According to DD-r2SCAN, the (Pt_Si + Cᵢ) complex in silicon (Si) (net spin 0 μB at charge 0 and 1 μB at charge -1, in a metastable form at charge 0) (remark: the same atoms are lower as another defect; a lower electronic state was found; such values missed their lab check) has a vertical emission energy for radiative capture of an electron by the defect in charge state 0 of 0.40 eV, an optical ionization energy (vertical) for electron detrapping from charge -1 of 1.05 eV, a vertical transition energy for radiative hole capture, initial charge state -1 of 0.10 eV and an optical ionization energy (vertical) for hole detrapping from charge 0 of 0.75 eV.

At the DFT-r2SCAN level, a Taᵢ center in β-silicon nitride (P6₃/m) (net spin 2 μB at charge +3 and 3 μB at charge +2) (remark: such energies were too low in their lab check) shows a vertical emission energy for radiative capture of an electron by the defect in charge state +3 of 4.47 eV and an optical ionization energy (vertical) for hole detrapping from charge +3 of 0.52 eV.